Calculated properties

Calculations on FeNiSb in P-62m with TPSS (remark: not the ground state) yield a net magnetic moment μ of 0.73 μ_B/atom. When FeNiSb (C1_b half-Heusler, F-43m) is measured, the saturation moment per atom is 0.787 μB.
Calculations on Co₂GaGe in Fm-3m with SCAN yield a net magnetic moment μ of 0.36 μ_B/atom.